tetragonal NbMo$_2$ (space group #139) was studied in DFT (r2SCAN), where its mean atoms-in-molecules (AIM) basin volume for Nb equals 14.9 Å³ and its mean atoms-in-molecules (AIM) basin volume for Mo equals 17.1 Å³. Within r2SCAN+rVV10, triclinic C$_{18}$H$_{28}$N$_2$Si$_2$ (space group #2) is found to have a mean atoms-in-molecules (AIM) basin volume for N of 15.7 Å³, a mean atoms-in-molecules (AIM) basin volume for H of 7.0 Å³, a mean atoms-in-molecules (AIM) basin volume for Si of 4.6 Å³ and a mean atoms-in-molecules (AIM) basin volume for C of 11.6 Å³. tetragonal BaIr$_4$In$_2$Sn$_4$ (space group #121) was studied in DFT (r2SCAN), where its mean atoms-in-molecules (AIM) basin volume for Ba equals 24.6 Å³, its mean atoms-in-molecules (AIM) basin volume for Ir equals 23.2 Å³, its mean atoms-in-molecules (AIM) basin volume for In equals 20.4 Å³ and its mean atoms-in-molecules (AIM) basin volume for Sn equals 21.6 Å³. Within DFT (r2SCAN), monoclinic La$_2$Rh$_2$Au$_3$ (space group #12) is found to have a mean atoms-in-molecules (AIM) basin volume for La of 20.8 Å³, a mean atoms-in-molecules (AIM) basin volume for Rh of 21.1 Å³ and a mean atoms-in-molecules (AIM) basin volume for Au of 21.5 Å³.